First-principles data

Formula & Symmetry & Functional & Result \\
\hline
La2In2O2Se3S & #26 & HSE06 & ΔEf -1.84 eV per atom \\
MgY2GeO6 & #148 & RS-DDH & calculated energy band gap 7.40 eV \\